Within collision-limit rate theory on CCSD(T)//ωB97X-D3(BJ), the gas-phase ligand exchange Ni(CH2CHCH2)Cp + Al(CH3)3 → Ni(CH3)Cp + Al(CH2CHCH2)(CH3)2 (remark: not checked against measurements; no saddle was found, and the real rate may be far lower; a large T1 diagnostic; needs a change of spin, so may be far slower) is found to have an upper limit of log10 of the reaction rate constant in cm³ per molecule per second (S = 1 pathway, 100 °C, P → ∞) of -30.5, an upper limit of log10 of the reaction rate constant in cm³ per molecule per second (S = 1 pathway, 200 °C, P → ∞) of -25.5, an upper limit of log10 of the reaction rate constant in cm³ per molecule per second (S = 1 pathway, 300 °C, P → ∞) of -22.3 and an upper limit of log10 of the reaction rate constant in cm³ per molecule per second (S = 1 pathway, 400 °C, P → ∞) of -20.0.
the gas-phase formation of InF₂I and AlFI₂ from InF₃ and AlI₃ via ligand exchange was studied in collision theory for hard spheres 5 Å across (remark: not checked against measurements; no saddle was found, and the real rate may be far lower; the pair may be trapped as a complex), where its log10 of an upper bound on the high-pressure-limit rate coefficient in cm³ molecule⁻¹ s⁻¹ at 100 °C equals -9.7, its log10 of an upper bound on the high-pressure-limit rate coefficient in cm³ molecule⁻¹ s⁻¹ at 200 °C equals -9.6, its log10 of an upper bound on the high-pressure-limit rate coefficient in cm³ molecule⁻¹ s⁻¹ at 300 °C equals -9.6 and its log10 of an upper bound on the high-pressure-limit rate coefficient in cm³ molecule⁻¹ s⁻¹ at 400 °C equals -9.6.
Within collision-limit rate theory on ωB97M-V//ωB97X-D3(BJ), the gas-phase protolysis Rh(C2H4)2(acac) + CH3OH → Rh(C2H4)2(CH3O) + Hacac (Hacac: acetylacetone (enol), acac: acetylacetonate) (remark: this method missed its lab check on rates; no saddle was found, and the real rate may be far lower) is found to have a log10 of an upper bound on the high-pressure-limit rate coefficient in cm³ molecule⁻¹ s⁻¹ at 100 °C of -26.5, a log10 of an upper bound on the high-pressure-limit rate coefficient in cm³ molecule⁻¹ s⁻¹ at 200 °C of -22.5, a log10 of an upper bound on the high-pressure-limit rate coefficient in cm³ molecule⁻¹ s⁻¹ at 300 °C of -19.8 and a log10 of an upper bound on the high-pressure-limit rate coefficient in cm³ molecule⁻¹ s⁻¹ at 400 °C of -18.0.
Within collision-limit rate theory on r²SCAN-D4//ωB97X-D3(BJ), the gas-phase formation of ZrClF₃ and Al(CH₃)₂F from ZrF₄ and Al(CH₃)₂Cl via ligand exchange (remark: not checked against measurements; no saddle was found, and the real rate may be far lower; the pair may be trapped as a complex) is found to have a log10 of an upper bound on the high-pressure-limit rate coefficient in cm³ molecule⁻¹ s⁻¹ at 100 °C of -9.6, a log10 of an upper bound on the high-pressure-limit rate coefficient in cm³ molecule⁻¹ s⁻¹ at 200 °C of -9.6, a log10 of an upper bound on the high-pressure-limit rate coefficient in cm³ molecule⁻¹ s⁻¹ at 300 °C of -9.5 and a log10 of an upper bound on the high-pressure-limit rate coefficient in cm³ molecule⁻¹ s⁻¹ at 400 °C of -9.5.
Within collision theory for hard spheres 5 Å across, the vapor-phase conversion of Ru(CO)₃ into Ru(SiH₂Cl)Cl(CO)₃ via SiH₂Cl₂ oxidative addition (remark: not checked against measurements; no saddle was found, and the real rate may be far lower; one step's saddle wasn't found in DFT; may be far slower at low pressure) is found to have a log10 of an upper bound on the high-pressure-limit rate coefficient in cm³ molecule⁻¹ s⁻¹ at 100 °C of -9.6, a log10 of an upper bound on the high-pressure-limit rate coefficient in cm³ molecule⁻¹ s⁻¹ at 200 °C of -9.5, a log10 of an upper bound on the high-pressure-limit rate coefficient in cm³ molecule⁻¹ s⁻¹ at 300 °C of -9.5 and a log10 of an upper bound on the high-pressure-limit rate coefficient in cm³ molecule⁻¹ s⁻¹ at 400 °C of -9.4.
Within collision-limit rate theory on PBE0-D3(BJ)//ωB97X-D3(BJ), the gas-phase protolysis Ni(acac)2 + CH3OH → Ni(CH3O)(acac) + Hacac (Hacac: acetylacetone (enol), acac: acetylacetonate) (remark: the same calculation in ωB97M-V missed its lab check on rates; no saddle was found, and the real rate may be far lower; a ground state's spin is unsure) is found to have a log10 of an upper bound on the high-pressure-limit rate coefficient in cm³ molecule⁻¹ s⁻¹ at 100 °C of -22.0, a log10 of an upper bound on the high-pressure-limit rate coefficient in cm³ molecule⁻¹ s⁻¹ at 200 °C of -19.0, a log10 of an upper bound on the high-pressure-limit rate coefficient in cm³ molecule⁻¹ s⁻¹ at 300 °C of -17.0 and a log10 of an upper bound on the high-pressure-limit rate coefficient in cm³ molecule⁻¹ s⁻¹ at 400 °C of -15.6.
Within collision theory for hard spheres 5 Å across, the gas-phase reaction MoO2Br2 + Si(O)(OSiH3)2 → MoO2(OSiBr(OSiH3)2)Br (second reactant: a molecular model of a silanone, which is an Si=O; surface modeled: silica) (remark: not checked against measurements; no saddle was found, and the real rate may be far lower) is found to have a log10 of an upper bound on the high-pressure-limit rate coefficient in cm³ molecule⁻¹ s⁻¹ at 100 °C of -9.6, a log10 of an upper bound on the high-pressure-limit rate coefficient in cm³ molecule⁻¹ s⁻¹ at 200 °C of -9.6, a log10 of an upper bound on the high-pressure-limit rate coefficient in cm³ molecule⁻¹ s⁻¹ at 300 °C of -9.5 and a log10 of an upper bound on the high-pressure-limit rate coefficient in cm³ molecule⁻¹ s⁻¹ at 400 °C of -9.5.
the gas-phase formation of TiH(CH₃)Cl₂ and AlH₂Cl from Ti(CH₃)Cl₃ and AlH₃ via ligand exchange was studied in collision-limit rate theory on CCSD(T)//ωB97X-D3(BJ) (remark: not checked against measurements; no saddle was found, and the real rate may be far lower), where its log10 of an upper bound on the high-pressure-limit rate coefficient in cm³ molecule⁻¹ s⁻¹ at 100 °C equals -12.3, its log10 of an upper bound on the high-pressure-limit rate coefficient in cm³ molecule⁻¹ s⁻¹ at 200 °C equals -11.3, its log10 of an upper bound on the high-pressure-limit rate coefficient in cm³ molecule⁻¹ s⁻¹ at 300 °C equals -10.6 and its log10 of an upper bound on the high-pressure-limit rate coefficient in cm³ molecule⁻¹ s⁻¹ at 400 °C equals -10.2.
the gas-phase oxidative addition Ir(EtCp)(CO) + H2 → IrH2(EtCp)(CO) was studied in collision theory for hard spheres 5 Å across (remark: not checked against measurements; no saddle was found, and the real rate may be far lower; needs a change of spin, so may be far slower; may be far slower at low pressure), where its singlet-channel upper bound on log₁₀[k∞(100 °C)/(cm³ molecule⁻¹ s⁻¹)] equals -8.8, its singlet-channel upper bound on log₁₀[k∞(200 °C)/(cm³ molecule⁻¹ s⁻¹)] equals -8.8, its singlet-channel upper bound on log₁₀[k∞(300 °C)/(cm³ molecule⁻¹ s⁻¹)] equals -8.7 and its singlet-channel upper bound on log₁₀[k∞(400 °C)/(cm³ molecule⁻¹ s⁻¹)] equals -8.7.
the gas-phase protolysis Cu(Me-amd) + HCl → CuCl + HMe-amd (HMe-amd: N,N'-dimethylacetamidine, Me-amd: N,N'-dimethylacetamidinate) was studied in collision theory for hard spheres 5 Å across (remark: not checked against measurements; no saddle was found, and the real rate may be far lower; the pair may be trapped as a complex), where its log10 of an upper bound on the high-pressure-limit rate coefficient in cm³ molecule⁻¹ s⁻¹ at 100 °C equals -9.4, its log10 of an upper bound on the high-pressure-limit rate coefficient in cm³ molecule⁻¹ s⁻¹ at 200 °C equals -9.3, its log10 of an upper bound on the high-pressure-limit rate coefficient in cm³ molecule⁻¹ s⁻¹ at 300 °C equals -9.3 and its log10 of an upper bound on the high-pressure-limit rate coefficient in cm³ molecule⁻¹ s⁻¹ at 400 °C equals -9.3.
Within collision-limit rate theory on CCSD(T)//ωB97X-D3(BJ), the gas-phase ligand exchange Al(CH3CH(CH3)O)(CH3)2 + AlH3 → AlH(CH3CH(CH3)O)(CH3) + AlH2(CH3) (remark: not checked against measurements; no saddle was found, and the real rate may be far lower; the pair may be trapped as a complex) is found to have a log10 of an upper bound on the high-pressure-limit rate coefficient in cm³ molecule⁻¹ s⁻¹ at 100 °C of -9.5, a log10 of an upper bound on the high-pressure-limit rate coefficient in cm³ molecule⁻¹ s⁻¹ at 200 °C of -9.4, a log10 of an upper bound on the high-pressure-limit rate coefficient in cm³ molecule⁻¹ s⁻¹ at 300 °C of -9.4 and a log10 of an upper bound on the high-pressure-limit rate coefficient in cm³ molecule⁻¹ s⁻¹ at 400 °C of -9.4.
Within collision-limit rate theory on PW6B95-D3(BJ)//ωB97X-D3(BJ), the gas-phase ligand exchange Al(CH3)2Cl + AlH3 → AlH(CH3)2 + AlH2Cl (remark: not checked against measurements; no saddle was found, and the real rate may be far lower; the pair may be trapped as a complex) is found to have a log10 of an upper bound on the high-pressure-limit rate coefficient in cm³ molecule⁻¹ s⁻¹ at 100 °C of -10.0, a log10 of an upper bound on the high-pressure-limit rate coefficient in cm³ molecule⁻¹ s⁻¹ at 200 °C of -9.8, a log10 of an upper bound on the high-pressure-limit rate coefficient in cm³ molecule⁻¹ s⁻¹ at 300 °C of -9.6 and a log10 of an upper bound on the high-pressure-limit rate coefficient in cm³ molecule⁻¹ s⁻¹ at 400 °C of -9.5.
the gas-phase formation of CuH and BH₂I from CuI and BH₃ via ligand exchange was studied in collision-limit rate theory on PW6B95-D3(BJ)//ωB97X-D3(BJ) (remark: not checked against measurements; no saddle was found, and the real rate may be far lower; one step's saddle wasn't found in DFT), where its log10 of an upper bound on the high-pressure-limit rate coefficient in cm³ molecule⁻¹ s⁻¹ at 100 °C equals -21.6, its log10 of an upper bound on the high-pressure-limit rate coefficient in cm³ molecule⁻¹ s⁻¹ at 200 °C equals -18.9, its log10 of an upper bound on the high-pressure-limit rate coefficient in cm³ molecule⁻¹ s⁻¹ at 300 °C equals -17.2 and its log10 of an upper bound on the high-pressure-limit rate coefficient in cm³ molecule⁻¹ s⁻¹ at 400 °C equals -15.9.
Within collision-limit rate theory on ωB97M-V//ωB97X-D3(BJ), the gas-phase protolysis PtCl2(CO)2 + HN(CH3)2 → Pt(N(CH3)2)Cl(CO)2 + HCl (remark: this method missed its lab check on rates; no saddle was found, and the real rate may be far lower) is found to have a log10 of an upper bound on the high-pressure-limit rate coefficient in cm³ molecule⁻¹ s⁻¹ at 100 °C of -22.2, a log10 of an upper bound on the high-pressure-limit rate coefficient in cm³ molecule⁻¹ s⁻¹ at 200 °C of -19.8, a log10 of an upper bound on the high-pressure-limit rate coefficient in cm³ molecule⁻¹ s⁻¹ at 300 °C of -18.1 and a log10 of an upper bound on the high-pressure-limit rate coefficient in cm³ molecule⁻¹ s⁻¹ at 400 °C of -17.0.
the gas-phase formation of CuH and AlH₂I from CuI and AlH₃ via ligand exchange was studied in collision-limit rate theory on ωB97M-V//ωB97X-D3(BJ) (remark: not checked against measurements; no saddle was found, and the real rate may be far lower; the pair may be trapped as a complex), where its log10 of an upper bound on the high-pressure-limit rate coefficient in cm³ molecule⁻¹ s⁻¹ at 100 °C equals -11.0, its log10 of an upper bound on the high-pressure-limit rate coefficient in cm³ molecule⁻¹ s⁻¹ at 200 °C equals -10.6, its log10 of an upper bound on the high-pressure-limit rate coefficient in cm³ molecule⁻¹ s⁻¹ at 300 °C equals -10.3 and its log10 of an upper bound on the high-pressure-limit rate coefficient in cm³ molecule⁻¹ s⁻¹ at 400 °C equals -10.1.
Within collision theory for hard spheres 5 Å across, the gas-phase formation of TaH(CH₃)₂Cl₂ and BH₂CH₃ from Ta(CH₃)₃Cl₂ and BH₃ via ligand exchange (remark: not checked against measurements; no saddle was found, and the real rate may be far lower) is found to have a log10 of an upper bound on the high-pressure-limit rate coefficient in cm³ molecule⁻¹ s⁻¹ at 100 °C of -9.2, a log10 of an upper bound on the high-pressure-limit rate coefficient in cm³ molecule⁻¹ s⁻¹ at 200 °C of -9.2, a log10 of an upper bound on the high-pressure-limit rate coefficient in cm³ molecule⁻¹ s⁻¹ at 300 °C of -9.1 and a log10 of an upper bound on the high-pressure-limit rate coefficient in cm³ molecule⁻¹ s⁻¹ at 400 °C of -9.1.